Calculated properties

Cs2MnTaS4 [Fddd] by r2SCAN+rVV10 -> site-projected magnetic moment of Mn 3.67 Bohr magnetons, site-projected magnetic moment of Ta -0.14 Bohr magnetons
Ta6Nb5W [Immm] by r²SCAN -> intensity reflection coefficient at 450 nm 49 %, intensity reflection coefficient at 550 nm 45 %, intensity reflection coefficient at 633 nm 50 %, intensity reflection coefficient at 650 nm 52 %
Fe5Pt [Cmmm] by r²SCAN -> elastic tensor component C11 246 GPa, elastic tensor component C12 160 GPa, elastic tensor component C13 180 GPa, elastic tensor component C22 310 GPa, elastic tensor component C23 97.5 GPa, elastic tensor component C33 295 GPa
CaY3Fe [Pm-3m] by r²SCAN -> mean atoms-in-molecules (AIM) charge on Ca 1.09 e, mean atoms-in-molecules (AIM) charge on Y 0.80 e, mean atoms-in-molecules (AIM) charge on Fe -3.47 e